DFT results

## (2×1) Ge(100) with Br on every dimer atom, one each, etch step (*Ge)2GeBr2 + Br(g) → (*Ge)GeBr3 + *Ge• (Br• breaking the Ge-Ge back bond; once the site has reacted with 1 Br2), 1.28 nm² cell
r2SCAN+rVV10 results
remark: includes the strain of a crowded layer; one ligand starts as a bridge to another atom; without the halogen atom's spin-orbit coupling
zero-point vibrational energy correction to the adsorption energy before reaction: 0.01 eV

## adsorbate-free GaAs(110), etch step COF2(g) → COF (on 1 As) + F (on 1 Ga) (COF2 breaking its C-F bond), 1.35 nm² cell
r2SCAN+rVV10 results
ΔZPE_ads (before reaction): 0.02 eV
zero-point energy correction to the reaction energy relative to the separated reactants: -0.02 eV

## bare α-Al2O3(0001), reaction AlMe2(OiPr) → AlMe(OiPr)* + Me* (dissociative adsorption), 1.37 nm² cell
r2SCAN+rVV10 results
ΔE_ZPE for reactant adsorption before reaction: 0.04 eV
ZPE correction to the reaction energy, separated reactants to product: 0.02 eV

## clean Si(001)-2×1, reaction SnH4(g) → SnH3* + H* (dissociative adsorption) at the two atoms of one dimer (bare Ge and bare Ge), 2.36 nm² cell
r2SCAN+rVV10 results
ΔE_ZPE of adsorption, prior to reaction: 0.02 eV

## α-cristobalite SiO2(101) with 4.9 single silanols per nm², reaction O-H* + GeF4 → O-GeF3* + HF (first ligand exchange), 1.63 nm² cell
r2SCAN+rVV10 results
ΔE_ZPE for reactant adsorption before reaction: 0.04 eV
zero-point energy correction to the reaction energy (separated reactants to separated products): -0.07 eV

## (2×1)-reconstructed Si(100) surface with one NH2/H pair on every dimer and all NH2 on the same side of the row, etch step (*Si)2(*SiH)Si(NH2) + HCl(g) → (*Si)2(*SiH)SiCl + NH3(g) (HCl replacing NH2), 1.18 nm² cell
r2SCAN+rVV10 results
remark: a proton is already shared or passed in the adsorbed state
ΔZPE_ads (before reaction): 0.18 eV

## clean TiO2 anatase (101), etch step SF4(g) → F (on 1 Ti) + SF3 (on 1 O) (SF4 breaking its S-F bond), 1.16 nm² cell
r2SCAN+rVV10 results
remark: the adsorbed state has already changed a bond
ΔZPE_ads (before reaction): 0.02 eV

## β-Si3N4(0001) with 6.0 NH2 and 6.0 NH per nm², reaction Al-N-H* + SiH2I2 → Al-N-SiH2I* + HI (next cycle's ligand exchange; following N-H* + AlMe3 → N-AlMe2* + CH4 and then N-AlMe2* + NH3 → N-AlMe(NH2)* + CH4 and then N-AlMe(NH2)* + NH3 → N-Al(NH2)2* + CH4; the grafted Al is bonded to one N and two NH2 of the surface), 1.50 nm² cell
r2SCAN+rVV10 results
ΔE_ZPE for reactant adsorption before reaction: 0.07 eV
zero-point energy correction to the reaction energy (separated reactants to separated products): -0.12 eV